Computed values

r2SCAN+rVV10 with HSE06 band edges gives a bilayer with InSe on top of PtTeSe a conduction band offset (InSe relative to PtTeSe) of 0.407 eV.